Simulation summary

Crystal & Symmetry & Theory & Shortest center-to-vertex distance in the S coordination polyhedron [Å] & Longest S–neighbour distance in the first coordination sphere [Å] \\
\hline
Ca1 Na2 S1 Sn1 Te3 & Cm & r2SCAN & 2.434 & 2.734 \\
tellurium disulfide & #5 & r2SCAN+rVV10 & 2.074 & 2.074 \\
Sr$_{2}$Sb$_{2}$O$_{2}$S$_{3}$ & #12 & r2SCAN & 2.705 & 3.354 \\
Pb$_{2}$RbCsSTe$_{2}$ & #8 & r2SCAN & 2.713 & 2.718 \\